Computed values

Au on Si's site in alpha-Si3N4 (space group P31c) (on the 6c site with 4 N neighbours at a mean 1.74 Å) was studied in DD-RSH-CAM, where its distance from the Au atom to its nearest neighbour, N (charge -2) equals 2.03 Å, its displacement of the Au atom from the lattice site (charge -2) equals 0.34 Å, its distance from the Au atom to its nearest neighbour, N (charge -3) equals 2.04 Å and its displacement of the Au atom from the lattice site (charge -3) equals 0.82 Å.

Au substituting for B (AuB) in h-boron nitride (space group P63/mmc, hexagonal) was studied in r2SCAN+rVV10, where its distance from the Au atom to its nearest neighbour, N (charge +1) equals 1.97 Å, its displacement of the Au atom from the lattice site (charge +1) equals 1.34 Å, its distance from the Au atom to its nearest neighbour, N (charge 0) equals 2.05 Å, its displacement of the Au atom from the lattice site (charge 0) equals 1.33 Å, its distance from the Au atom to its nearest neighbour, N (charge -1) equals 2.16 Å and its displacement of the Au atom from the lattice site (charge -1) equals 1.32 Å.